| Crystal | Space group | Theory | Remark | Electron effective mass [m_e] |
|---|---|---|---|---|
| Ba2Ca2P2O | #139 | AM05 | - | 0.18 |
| Ca2SnSe2S | Imm2 | TASK | - | 0.17 |
| Cd2Zr3O8 | C2/m | HSE06 | - | 0.48 |
| GaAl2PAs2 | #119 | PBEsol | doubtful | 0.34 |
| Rb5LiO6 | #44 | PBEsol | - | 0.69 |
| Mg2SiGeP4 | #82 | SG4 | - | 0.40 |
| Cs2ZnGeCl6 | #225 | vdW-DF3-opt1 | - | 0.30 |
| ScInN2 | C2/m | r2SCAN | - | 0.48 |
| HfZr2S4Se2 | #164 | rVV10 | - | 0.58 |
| MgHg2S3 | Cc | HSE06 | - | 0.16 |
| MgZnCdSe3 | #1 | r2SCAN | - | 0.15 |
| SrVZnF6 | #149 | r2SCAN+D3(BJ) | - | 0.57 |
| SnSi3Ge6 | Cm | r2SCAN | - | 0.13 |
| Y2OH4 | #166 | HSE06 | - | 0.86 |
| CaZr2TeO8 | Cmmm | HSEsol | - | 0.78 |
| SrCa2F6 | #162 | LDA | - | 0.57 |
| NaAuS2 | #12 | TM | - | 0.28 |
| SbInSe3 | #11 | LDA | doubtful: the gap is so narrow that the bands may be inverted | 0.15 |
| B5P2As2Sb | R3m | HSE06 | - | 0.30 |
| RbLiI2O6 | #6 | PBEsol | - | 0.59 |
| RbKBaSrI6 | #146 | r2SCAN | - | 0.36 |
| Al2Ga2PAsSb2 | #38 | HSE03 | - | 0.15 |
| Cu2Ga2SeSTe2 | #5 | r2SCAN | - | 0.09 |
| CsC2N2Br | #166 | PBEsol | - | 0.92 |
| AlIn3O4F4 | #156 | HISS+SOC | - | 0.39 |
| TiSiC2 | #186 | r2SCAN | - | 0.41 |
| CdIn2SiO6 | #148 | r2SCAN | - | 0.24 |
| Sc4Y3N7 | #160 | r2SCAN | - | 0.22 |
| CdAl4Sb4Te | #160 | r2SCAN | doubtful | 0.18 |
| SrAl2Ge2O8 | #147 | PBEsol+D3 | - | 0.44 |
| K4LiI5 | R-3m | r2SCAN | - | 0.33 |
| Rb2K2CdP2 | #166 | r2SCAN | - | 0.28 |